DFT results

The reaction Hf(NEtMe)4 → HfC12H32N4(H)* (in which the surface's O-H bond parts, with what it took from the surface in brackets; Hf(NEtMe)4 = tetrakis(ethylmethylamido)hafnium) at a full inhibitor layer of butylphosphonic acid (bound by BuPO3H2 + OH* → PC4H10O3* + H2O; 3.3 per nm²) on amorphous HfO2 with 6.7 OH per nm² (1.19 nm² cell) was studied in ωB97M-V//r2SCAN+rVV10 (remark: not checked against measurements; one patch of a glass that a learned potential made), where its ΔE, separated reactants → adsorbed products equals -0.14 eV.